Computed values

V5GaC2 (Immm), (015) surface by r²SCAN => surface energy γ 2.82 J/m^2
Li$_{8}$NiMn$_{3}$O$_{12}$ (P2, #3) by r2SCAN+rVV10 (remark: the magnetic order is undecided) => largest local moment 2.48 μB, magnetisation μ$_{0M}$ 0.18 T, E(lowest non-FM order) − E(FM) -2 meV per magnetic atom
Hf$_{2}$CuAu$_{2}$ (I4/mmm, #139) by r²SCAN => G-modulus 59 GPa, Young's modulus E 156 GPa
LiCa$_{7}$Mg$_{16}$F$_{48}$ (P1, #1) by r²SCAN => volume per atom 12.9 A^3/atom
Ba$_{5}$Ta$_{4}$O$_{14}$ (Cmmm, #65), (100)-oriented surface, slab: large by RPBE => RPBE adsorption energy of H -0.24 eV
Zr2BeB3 (R-3) by r²SCAN => ΔH$_{f}$ -0.86 eV per atom
tin monosulfide (Pnma, #62) by HSE06+D3 => magnetization M 0.00 μ_B/atom
NaInTe$_{2}$ (I4/mcm, #140) by r2SCAN+rVV10 => magnetization M 0.00 μ_B/atom
Tl$_{3}$HgRu$_{4}$O$_{14}$ (R$\bar{3}$m, #166) by r²SCAN => compression modulus 173 GPa
TaNi13Pd2Al4 (P4/m) by r²SCAN => volume per atom 11.7 A^3/atom
HfZrIr$_{2}$Sb$_{2}$ (P$\bar{4}$m2, #115) by r²SCAN => volume per atom 21.0 A^3/atom
Ba3CuScZrO7 (P4/nmm) by r²SCAN => ρ 5.68 g/cm^3, decomposition energy ΔE$_{d}$ (compound minus competing phases) 1 meV atom⁻¹, atomization energy per atom 6.15 eV per atom